Computed values

## hexagonal AlCW2 (P63/mmc, No. 194), lattice parameters set to Ti2AlC values
r2SCAN+SOC results
calculated band gap: 0.00 eV

## rhombohedral O3SnSr (R-3c, No. 167)
DFT-PBEsol results
static dielectric constant: 28.2
lab value: O3SnSr (perovskite, Pnma): static permittivity = 18 (ceramic, 293 K, at 1 MHz)

## tetragonal Ag2Ir5 (I4/mmm, No. 139)
DFT-r2SCAN results
density of states within about 0.2 eV of the Fermi level: 0.746 states/eV per atom

## tetragonal AgBaLi2Zn (I4mm, No. 107)
DFT-r2SCAN results
density: 4.274 g/cm³
mean distance to the nearest neighbour: 2.928 Å
lattice constant a: 4.484 Å
lattice constant c: 12.54 Å
mean distance from the Li site to its 4 nearest neighbours: 2.844 Å

## hexagonal CaCdOSe (P63mc, No. 186)
SG4 results
remark: without LO-TO splitting
highest zone-center phonon: 523 cm-1

## monoclinic F8InNi2 (C2/m, No. 12), lattice parameters set to Pd2InF8 values
DFT-HSE06 results
magnetic moment: 0.27 μB/atom

## SiGe (R3), at 7.5 GPa
DFT-r2SCAN results
calculated band gap: 0.00 eV
lab value: Si0.5Ge0.5 (alloy, amorphous): optical gap = 1.45 eV (film, hydrogenated a-Si,Ge:H, about 50 at.% Ge, glow discharge, Tauc plot)

## CuCNS (P63mc), +1% biaxial strain in the (10-10) plane, other dimensions held
optPBE-vdW results
energy relative to the unstrained cell: 1.375 meV/atom
mean in-plane stress, positive in tension: 1.410 GPa

## α-O2Te (P41212, No. 92)
DFT-PBEsol results
formation energy: -1.06 eV/atom
lab value: formation enthalpy = -77.69 kcal/mol (298 K)

## triclinic AlCuInLiSTe3 (P1, No. 1)
DFT-PBEsol results
bulk modulus: 44 GPa

## rhombohedral ordered In0.75Ga0.25Se (R3m, No. 160), ε_biax = +3% in the (0001) plane, all other strains zero
r2SCAN+D3(BJ)-ATM results
energy relative to the unstrained cell: 14.64 meV/atom
mean in-plane stress, positive in tension: 2.573 GPa

## rhombohedral Ga6Si5 (R-3c, No. 167)
DFT-r2SCAN results
volume: 18.9 Å³/atom

## tetragonal Be4CdS5 (I-4m2, No. 119)
mBJ results
electron effective mass: 0.62 m_e

## Nb2WMo3 (Cmm2)
DFT-r2SCAN results
resistivity at 300 K: 7.9 μΩ cm

## Ti3MoGe2 (P4/mmm)
PET-MAD-S 1.6 (machine-learned potential) results
lowest optical phonon at the zone centre (negative if imaginary): 76.85 cm⁻¹

## NaCl-type SbSn
DFT (LDA) results
density of states within about 0.4 eV of the Fermi level: 0.417 states/eV per atom

## tetragonal AuB (P4/nmm, No. 129)
rSCAN results
density of states within about 0.2 eV of the Fermi level: 0.305 states/eV per atom
mean Fermi velocity: 6.660 10⁵ m/s

## tetragonal AlBeGaSe4 (I-4, No. 82), ε_biax = -1.6% in the (001) plane
DFT-HSE06 results
lowest optical phonon at the zone centre (negative if imaginary): 95.95 cm⁻¹

## orthorhombic AuBr2Rb3 (Immm, No. 71)
DFT-HSE06 results
volume: 43.5 Å³/atom

## cubic GaNiPdTi (F-43m, No. 216)
DFT (LDA) results
remark: without LO-TO splitting
highest zone-center phonon: 233 cm-1

## rhombohedral BeMg3Se2Te2 (R3m, No. 160)
PET-OMat-S+D3(BJ) (machine-learned potential) results
bulk modulus: 47 GPa

## triclinic Au3Cu3InPd3Sn2 (P-1, No. 2)
DFT-HSE06 results
calculated band gap: 0.00 eV

## tetragonal Ba2IrNZn (P4/mmm, No. 123)
DFT-HSE06 results
formation energy: -0.40 eV/atom

## cubic CoPRh (F-43m, No. 216)
DFT-r2SCAN results
formation energy: -0.61 eV/atom